First-principles data

r2SCAN run on Al at the (11-21)[1-100] symmetric tilt grain boundary in hcp Ru, one solute atom per 0.84 nm² (remark: this method missed its lab check) finished: segregation energy at the most stable site, relative to a substitutional site in bulk Ru (negative = favorable segregation) = -0.57 eV